Calculated properties

PBE gives NbPS4 (I-4, No. 82) (under biaxial strain of +1% in the (001) plane) a calculated E_gap of 0.00 eV. PBE gives Ca2MnO6V (P4/mmm, No. 123) an electronic density of states near the Fermi level (within about 0.2 eV) of 0.213 states/eV per atom, a spin polarization ratio near the Fermi energy of -30.26 % and a max. atomic spin moment m_s of 2.702 μ_B. CHGNet 0.3.0 (machine-learned potential) gives BaO6SrTi2 (Fm-3m, No. 225) (under biaxial strain of -1.2% in the (110) plane) a strain energy per atom of 3.611 meV atom⁻¹ and a half-trace of the in-plane stress tensor (compression negative) of -3.838 GPa. SevenNet-l3i5 (machine-learned potential) gives CrHfN3Zr (P3m1, No. 156) (remark: not the ground state) a lowest optical-branch frequency at the BZ center (negative for an imaginary mode) of 95.70 cm⁻¹. PBEsol gives ordered GaP0.25As0.75 (Amm2, No. 38) (under biaxial strain of -3% in the (001) plane) an electron band mass of 0.07 m₀. When GaP0.25As0.75 (alloy, F-43m) is measured, the electron mass is 0.15 m_e (5.7e+18 carriers per cm³, 300 K, n-type, reflectivity and Faraday rotation). HSE06@PBE gives AlGaHfMoO8 (Cm, No. 8) (under biaxial strain of -2.4% in the (010) plane) a calculated minimum direct band gap of 3.830 eV. SCAN predicts that Mo2NbTi (Imm2, No. 44) (uniaxial strain ∥ [100]: -0.8%) has an electronic density of states near the Fermi level (within about 0.2 eV) of 0.805 states/eV per atom and a Fermi-surface average of v_F of 4.409 10⁵ m/s. PBE gives Co10LaNd (Pmmm, No. 47) (under biaxial strain of -1% in the (100) plane) a first-shell La bond distance (max.) of 3.201 angstrom and an ε_⊥ (normal to the (100) plane) of 1.150 %.